Computed values

With DFT-HSE06, we obtain for a regular Si-O bond near the interface of SiO2 on Si0.75Ge0.25(001) strained to Si (0.6 Å into the Si0.75Ge0.25 from interface 1, total charge 0, reaction: Si-O + H2 → Si-H + H-O) (remark: one path at one site in one model; the reactants have a lower arrangement; not checked against measurements) a forward barrier of 2.26 eV and a reaction energy (final less initial state) of 1.58 eV.